Calculated properties

formula & system & method & remark & result \\
\hline
adsorbate-free AlN(10$\bar{1}$0) & etch step NF3(g) → 3 F (each on 1 Al) + N (on 1 Al and 1 N), with the surface's Al-N formed, and Al-N, Al-N and Al-N parted (NF3 breaking its N-F bond), 0.93 nm² supercell & HSE06-D3(BJ)//r2SCAN+rVV10 & not checked against measurements; crowded by its periodic images & pre-reaction adsorption energy (negative = favorable) -0.47 eV; energy of reaction (infinitely separated reactants to product) -10.34 eV \\
β-Si$_{3}$N$_{4}$ & magnesium–hydrogen complex (Mg$_{Si}$–H$_{i}$), spin magnetic moments of 1 and 0 μB in charge states 0 and -1, respectively, metastable in charge state 0 & hybrid DFT (HSE06) & from an extrapolated curve; such values missed their lab check & Franck–Condon relaxation energy in charge state 0 after a vertical transition from charge state -1 0.56 eV; electron–phonon coupling strength (Huang–Rhys factor) in charge state 0, from the geometry of charge state -1 8.1 \\